crystal & symmetry & case & method & remark & result \\
\hline
YRh4Al6 & P-6m2 & - & DFT (r2SCAN) & - & volume-normalized absorption cross-section of a small spherical particle in water, averaged over λ = 700–1350 nm 4.8 μm² per μm³; volume-normalized absorption cross-section of a small spherical particle in water, averaged over λ = 400–700 nm 19.1 μm² per μm³ \\
NaTa(BO3)2 & P-31c & - & DFT (r2SCAN) & - & cell volume per atom 11.1 Å³ per atom \\
Hf2Zr2CN3 & R-3m & - & DFT (PBEsol) & - & E_f -1.71 eV/atom \\
Cr5O12 & R-3 & - & r2SCAN+U, averaged at 300 K & - & direction-averaged hole mass 25.90 m_0 \\
ZnSb2O3Cl2 & R32 & - & r2SCAN+D4 & - & E_f -1.38 eV/atom \\
SnSb2Te & R3m & - & r2SCAN+rVV10 & - & volume-normalized absorption cross-section of a small spherical particle in water, averaged over λ = 400–700 nm 8.1 μm² per μm³ \\
tetragonal NbO(PO4) & - & - & DFT (r2SCAN) & - & ρ 4.00 g/cm3; energy relative to the most stable decomposition products -37 meV atom⁻¹; E_coh per atom 6.12 eV/atom \\
BaMg2Ag4Si2 & P4/mmm & - & DFT (r2SCAN) & - & cell volume per atom 20.1 Å³ per atom \\
MgRuB & Fddd & - & r2SCAN, at 300 K with vibrations & - & vibrationally corrected r²SCAN volume at room temperature 13.17 Å³ per atom \\
LaNiGe & P213 & - & PBEsol, at 300 K with vibrations & - & mean atomic volume at room temperature from the PBEsol functional with lattice vibrations 20.63 Å³ per atom \\
Ca3In2N3 & I4/mmm & - & r2SCAN+rVV10 & - & E_f -0.69 eV/atom \\
Ca4Al4Si4H3 & P3m1 & - & DFT (r2SCAN) & - & ρ 2.30 g/cm3; energy relative to the most stable decomposition products 22 meV atom⁻¹; E_coh per atom 3.67 eV/atom; electronic DOS g(E_F) 0.05 per eV per atom \\
Cs2TlSbI6 & I4/m & - & r2SCAN+rVV10, averaged at 300 K & - & direction-averaged hole mass 0.16 m_0 \\
GeOs2AsS2 & Cm & - & DFT (r2SCAN) & - & energy relative to the most stable decomposition products 41 meV atom⁻¹ \\
Sr2YTaO6 & I4/m & - & hybrid DFT (HSE06) & - & E_f -3.27 eV/atom \\
PtTeSe & P3m1 & - & linear response in PBEsol & - & electron-phonon coupling parameter λ_el-ph 0.30 \\
Nd14Ti15O39S12 & Cmm2 & - & DFT (r2SCAN) & 4f moments left out & magnetic moment 0.00 μB/atom \\
MoSeS & P-6m2 & temperature: 300, bands: hse06, carriers: holes, doping: 19 & strained cells' levels (r2SCAN, without spin-orbit coupling) & - & hole deformation potential 4.2 eV \\
Sr2LaF7 & I4 & - & DFT (r2SCAN) & - & cell volume per atom 15.0 Å³ per atom \\
Pb2PoSe & Fd-3m & - & r2SCAN+rVV10 & without LO-TO splitting & maximum zone-center phonon frequency (no LO-TO splitting) 112 cm⁻¹ \\
MgMnHf2N4 & I-4m2 & - & DFT (r2SCAN) & - & ρ 9.13 g/cm3; E_coh per atom 6.11 eV/atom; electronic DOS g(E_F) 0.102 per eV per atom \\
Ra2Pt & R-3m & - & PBEsol with the coupling to phonons & - & electronic specific heat coefficient γ 2.97 mJ/(mol K²) \\
La3BiN & Pm-3m & - & DFT (r2SCAN) & - & magnetic moment 0.00 μB/atom \\
Mg6In3AlB8 & P-6m2 & - & a learned potential, on a structure that the potential relaxed and DFT didn't & - & V_MLIP (MLIP-relaxed geometry, not DFT-relaxed) 13.16 Å³ per atom; ΔE_f with both energy and relaxation from an ML potential instead of DFT -0.113 eV/atom; MLP-predicted formation energy with respect to competing phases for a structure relaxed by the MLP only, without DFT 42 meV atom⁻¹ \\